Calculated properties

We ran DFT (LDA) on Ca₄Sr₄Si₃Ge in I4mm (remark: doubtful: it includes the strain energy of another functional's geometry) and found that its energy of mixing from SrCaGe and SrCaSi in the P4/nmm structure is 0.063 meV/atom.